DFT results

## Ba2IrAuGe in P4/nmm
DFT-r2SCAN results
λ at the reflectance dip: 460 nm
reflectivity at the bottom of the spectral dip: 26 %

## Ga₁₂NiHo₄ in Im3̄m, No. 229
DFT-r2SCAN results
λ at the reflectance dip: 700 nm
reflectivity at the bottom of the spectral dip: 63 %

## Y₅AsS₄ in Immm, No. 71
DFT-r2SCAN results
λ at the reflectance dip: 480 nm
reflectivity at the bottom of the spectral dip: 8 %

## In₂Sc₃ in R3̄m, No. 166
DFT-r2SCAN results
λ at the reflectance dip: 660 nm
reflectivity at the bottom of the spectral dip: 46 %

## CoCrO4 in I41md
r²SCAN+U results
λ at the reflectance dip: 600 nm
reflectivity at the bottom of the spectral dip: 16 %

## AlY₂ in Pnma, No. 62
DFT-r2SCAN results
λ at the reflectance dip: 470 nm
reflectivity at the bottom of the spectral dip: 46 %

## Ga₃ZnPt₄La₂ in P4̄m2, No. 115
DFT-r2SCAN results
λ at the reflectance dip: 480 nm
reflectivity at the bottom of the spectral dip: 41 %

## InSe (indium monoselenide) in I4/mmm, No. 139
DFT-r2SCAN results
λ at the reflectance dip: 470 nm
reflectivity at the bottom of the spectral dip: 46 %